{"compound": "V2Sn3S6Se4", "space_group": "P3m1, No. 156", "method": "TM", "remark": "doubtful: it includes the strain energy of another functional's geometry", "formation energy [eV/atom]": -0.60}